Simulation summary

| Crystal | Symmetry | System | Method | Remark | γ_surf [J/m^2] |
|---|---|---|---|---|---|
| CuMgP2O7(100) | No. 2 | - | r2SCAN+U+rVV10 | - | 0.70 |
| CaGdO2 | R-3m | (0001) surface | r2SCAN | - | 1.15 |
| Cs8Cu16V7WSe32(100) | No. 1 | - | r2SCAN+rVV10 | - | 0.54 |
| SbAsSe3 | Pnma | (101) surface | r2SCAN+rVV10 | - | 0.30 |
| AgCuInGaTe4(101) | No. 82 | - | r2SCAN+rVV10 | - | 0.47 |
| Ca3AlO | Pm-3m | (210) surface | r2SCAN | - | 0.93 |
| NaCdGe(100) | No. 14 | - | r2SCAN | - | 0.48 |
| BiMg2O4(111) | No. 227 | - | r2SCAN | - | 1.17 |
| Zr13Zn2 | P-1 | (011) surface | r2SCAN | - | 1.77 |
| Y3Cu4Si4 | Immm | (121) surface | r2SCAN | - | 1.39 |
| Ca5Ge2As6(130) | No. 55 | - | r2SCAN | - | 0.69 |
| In4Se3S2(201) | No. 12 | - | r2SCAN+rVV10 | perhaps lowered by a distortion | 0.33 |